RPBE ΔSCF on r²SCAN+rVV10 geometries gives a surface Si atom (bonded to 3 Co and 3 Si, and to Br of the adsorbate; 0.1 Å below the adsorbate-free surface's top heavy atom) beside adsorbed atomic Br on bare CoSi2(111), ending in a Si-Co-Si trilayer (coverage 0.91 per nm²) (remark: its lab check passed, but had no case like this) a core-level Si 2p3/2 binding energy (from the Fermi level, calibrated to one measured line) of 99.47 eV and a core-level Si 2p3/2 binding-energy shift (relative to the substrate's own line) of -0.03 eV.
r²SCAN ΔSCF on r²SCAN+rVV10 geometries predicts that a Si atom (in SiH3; bonded to 3 H, and to O of the surface) of the adsorbed product of the step O-H* + Si2H6 → O-SiH3* + SiH4 on OH-terminated amorphous SiO2 (4.1 OH nm⁻²) (adsorbate coverage of 0.69 per nm²) (remark: its lab check passed, but had no case like this; one small patch, and a learned potential made the glass; the surface is metastable, as it has a lower form; the product may have lower forms) has a core-level Si 2p3/2 binding energy (from the vacuum level of the adsorbate-free surface, calibrated to one measured line) of 107.37 eV, a core-level Si 2p3/2 binding-energy shift (relative to the substrate's own line) of -1.49 eV, an initial-state part of the Si 2p3/2 shift (relative to the substrate's own line) of -1.65 eV and a final-state (screening) part of the Si 2p3/2 shift (relative to the substrate's own line) of 0.16 eV.
RPBE ΔSCF on r²SCAN+rVV10 geometries gives a surface Si atom (bonded to 4 Ni and Si, and to S of the adsorbate; level with the adsorbate-free surface's top heavy atom) beside reacted EtSH (split into C2H5S (on Si) and H (on Si)) on bare NiSi(010), in the setting Pnma, whose b is the shortest axis (coverage 0.89 per nm²) (remark: its lab check passed, but had no case like this; the thin slab distorts; the surface is metastable, as it has a lower form; other products may be lower) a core-level Si 2p3/2 binding energy (from the Fermi level, calibrated to one measured line) of 99.64 eV and a core-level Si 2p3/2 binding-energy shift (relative to the substrate's own line) of -0.03 eV.
r²SCAN ΔSCF on r²SCAN+rVV10 geometries predicts that a surface Si atom (bonded to Si, and to 2 F and N of the adsorbate; 0.1 Å above the adsorbate-free surface's top heavy atom) beside reacted NF3 (split into N (on Si) and 3 × F (on Si)) on unpassivated silicon (100) in the p(2×2) tilted-dimer structure (adsorbate coverage of 0.85 per nm²) (remark: other products may be lower) has a core-level Si 2p3/2 binding energy (from the vacuum level of the adsorbate-free surface, calibrated to one measured line) of 107.02 eV, a core-level Si 2p3/2 binding-energy shift (relative to the substrate's own line) of 2.77 eV, an initial-state part of the Si 2p3/2 shift (relative to the substrate's own line) of 1.47 eV and a final-state (screening) part of the Si 2p3/2 shift (relative to the substrate's own line) of 1.30 eV.